First-principles data

La4SnGe3 (space group #8) by HSE06 -> D(E) averaged from about 0.2 eV below to about 0.2 eV above E_F 0.589 states/eV per atom
Pb2SnSSe2 (space group #44) by SevenNet-l3i5 (machine-learned potential) (remark: without LO-TO splitting) -> highest-frequency Γ mode without LO–TO splitting 173 cm-1